First-principles data

We ran ωB97M-V//ωB97X-D3(BJ) on the gas-phase dissociation CClBr2 → CBr2 + Cl (remark: not checked against measurements) and found that its BDE at 0 K is 2.97 eV. We ran PBE0-D3(BJ)//ωB97X-D3(BJ) on the gas-phase dissociation SiMe2(OSiMe3) → SiMe(OSiMe3) + CH3 (remark: not checked against measurements) and found that its BDE at 0 K is 2.45 eV. We ran ωB97M-V//ωB97X-D3(BJ) on the reaction AlH(SH)(g) → AlH(g) + SH(g) (remark: not checked against measurements) and found that its BDE at 0 K is 2.49 eV. When the reaction WF3Cl2(g) → WF3Cl(g) + Cl(g) is calculated with PBE0-D3(BJ)//ωB97X-D3(BJ) (remark: not checked against measurements; a ground state's spin is unsure), the BDE at 0 K is 3.54 eV. We ran CCSD(T)//ωB97X-D3(BJ) on the gas-phase dissociation Hf(vinyl)Cl3 → HfCl3 + C2H3 (remark: not checked against measurements) and found that its BDE at 0 K is 3.71 eV. We ran r2SCAN-D4//ωB97X-D3(BJ) on the gas-phase dissociation Co(tmeda) → Co + tmeda (tmeda: tetramethylethylenediamine) (remark: not checked against measurements; a ground state's spin is unsure) and found that its BDE at 0 K is 1.18 eV. We ran B2GP-PLYP-D3(BJ)//ωB97X-D3(BJ) on the reaction Ga(SiH3)2(g) → Ga(SiH3)(g) + SiH3(g) (remark: not checked against measurements) and found that its BDE at 0 K is 1.48 eV. When the gas-phase dissociation InMe2(NH2) → InMe(NH2) + CH3 is calculated with ωB97M-V//ωB97X-D3(BJ) (remark: not checked against measurements), the BDE at 0 K is 2.78 eV. We ran ωB97M-V//ωB97X-D3(BJ) on the gas-phase dissociation PMe2(iPr) → PMe(iPr) + CH3 (remark: not checked against measurements) and found that its BDE at 0 K is 3.19 eV. We ran CCSD(T)//ωB97X-D3(BJ) on the gas-phase dissociation SiF3(NMe2) → SiF2(NMe2) + F (remark: not checked against measurements) and found that its BDE at 0 K is 7.04 eV. We ran B2GP-PLYP-D3(BJ)//ωB97X-D3(BJ) on the reaction MoF2Cl(g) → MoF2(g) + Cl(g) (remark: not checked against measurements) and found that its BDE at 0 K is 4.16 eV. We ran B2GP-PLYP-D3(BJ)//ωB97X-D3(BJ) on the gas-phase dissociation OtBu → Me2CO + CH3 (parent molecule: tert-butoxyl radical) (remark: not checked against measurements) and found that its BDE at 0 K is -0.02 eV. We ran CCSD(T)//ωB97X-D3(BJ) on the gas-phase dissociation SiCl3I → SiCl2I + Cl (remark: not checked against measurements) and found that its BDE at 0 K is 4.53 eV. We ran ωB97M-V//ωB97X-D3(BJ) on the gas-phase dissociation GeF4(OH2) → GeF4 + H2O (remark: not checked against measurements) and found that its BDE at 0 K is 0.31 eV. We ran ωB97M-V//ωB97X-D3(BJ) on the gas-phase dissociation tBuCHO → (CH3)3CCO + H (parent molecule: 2,2-dimethylpropanal) (remark: not checked against measurements) and found that its BDE at 0 K is 3.76 eV. We ran B2GP-PLYP-D3(BJ)//ωB97X-D3(BJ) on the gas-phase dissociation SnH2(vinyl) → SnH2 + C2H3 (remark: not checked against measurements) and found that its BDE at 0 K is 2.08 eV. When the gas-phase dissociation AlMe2(StBu) → AlMe(StBu) + CH3 is calculated with B2GP-PLYP-D3(BJ)//ωB97X-D3(BJ) (remark: not checked against measurements), the BDE at 0 K is 3.39 eV. When the gas-phase dissociation GeMe3(OtBu) → GeMe3 + OtBu is calculated with r2SCAN-D4//ωB97X-D3(BJ) (remark: not checked against measurements), the BDE at 0 K is 3.77 eV. We ran ωB97M-V//ωB97X-D3(BJ) on the reaction TiCl3(NSi2H6)(g) → TiCl2(NSi2H6)(g) + Cl(g) (remark: not checked against measurements) and found that its BDE at 0 K is 3.87 eV. When the gas-phase dissociation MoOF → MoF + O is calculated with CCSD(T)//ωB97X-D3(BJ) (remark: not checked against measurements; some of this molecule's thresholds have a large triples correction), the BDE at 0 K is 6.62 eV. We ran CCSD(T)//ωB97X-D3(BJ) on the gas-phase dissociation AsH2(SiH3) → AsH2 + SiH3 (remark: not checked against measurements) and found that its BDE at 0 K is 2.71 eV. When the gas-phase dissociation iBu → Me2C=CH2 + H (parent molecule: isobutyl radical) is calculated with B2GP-PLYP-D3(BJ)//ωB97X-D3(BJ) (remark: not checked against measurements), the BDE at 0 K is 1.23 eV. We ran r2SCAN-D4//ωB97X-D3(BJ) on the gas-phase dissociation RhCp(C2H4)2 → Rh(C2H4)2 + Cp (remark: not checked against measurements) and found that its BDE at 0 K is 3.45 eV. When the gas-phase dissociation ZnCl2(PMe3) → ZnCl(PMe3) + Cl is calculated with B2GP-PLYP-D3(BJ)//ωB97X-D3(BJ) (remark: not checked against measurements), the BDE at 0 K is 4.64 eV. We ran r2SCAN-D4//ωB97X-D3(BJ) on the reaction MgCl(NH2)(g) → Mg(NH2)(g) + Cl(g) (remark: not checked against measurements) and found that its BDE at 0 K is 4.79 eV. When the gas-phase dissociation Al(nPr)Cl → Al(nPr) + Cl is calculated with ωB97M-V//ωB97X-D3(BJ) (remark: not checked against measurements), the BDE at 0 K is 3.61 eV. We ran CCSD(T)//ωB97X-D3(BJ) on the reaction SnCl2(AsH3)(g) → SnCl(AsH3)(g) + Cl(g) (remark: not checked against measurements) and found that its BDE at 0 K is 3.95 eV. We ran r2SCAN-D4//ωB97X-D3(BJ) on the reaction H2NCH2CH2NH2(g) → NH2CH2CH2NH(g) + H(g) (parent molecule: ethylenediamine) (remark: not checked against measurements) and found that its BDE at 0 K is 3.97 eV. We ran ωB97M-V//ωB97X-D3(BJ) on the unimolecular gas-phase decomposition of B(AsH3) to B + AsH3 (remark: not checked against measurements) and found that its BDE at 0 K is 0.18 eV. We ran r2SCAN-D4//ωB97X-D3(BJ) on the gas-phase dissociation Ta(NtBu)(OH) → Ta(NtBu) + OH (remark: not checked against measurements) and found that its BDE at 0 K is 5.27 eV. When the gas-phase dissociation Si(NHtBu)2 → Si(NHtBu) + NHtBu is calculated with B2GP-PLYP-D3(BJ)//ωB97X-D3(BJ) (remark: not checked against measurements), the BDE at 0 K is 3.95 eV. We ran ωB97M-V//ωB97X-D3(BJ) on the gas-phase dissociation Ir(allyl)2 → Ir(allyl) + allyl (remark: not checked against measurements) and found that its BDE at 0 K is 3.68 eV.